We ran r2SCAN+rVV10 on the band of the twist of NH2 bonded to Hf and Si (mixed with the wag of NH2 bonded to Hf and Si; the lower in wavenumber of 2 such; one mode per cell) at the reacting site after the step N-H* + HfCl4 → N-HfCl3* + HCl on α-cristobalite SiO2(101) with 4.9 NH2 per nm² (1.6 nm² cell) (remark: one of several forms of this termination; the product may have lower forms) and found that its relative contribution of the named vibration to the band is 54 %.